hybrid DFT (HSE06) gives Zr$_2$WNb$_2$C$_5$ in R-3m a DOS within ~0.4 eV of E$_F$ of 0.221 states/eV per atom.

DFT (r2SCAN) predicts that SrCu5Te6 in C2/m has a DOS within ~0.4 eV of E$_F$ of 0.388 states/eV per atom.

GAM predicts that Bi$_6$Se$_5$ in C2/m has a DOS within ~0.4 eV of E$_F$ of 0.463 states/eV per atom.

BEEF-vdW predicts that Sc6Co3AsP2 in C2 has a DOS within ~0.4 eV of E$_F$ of 0.733 states/eV per atom.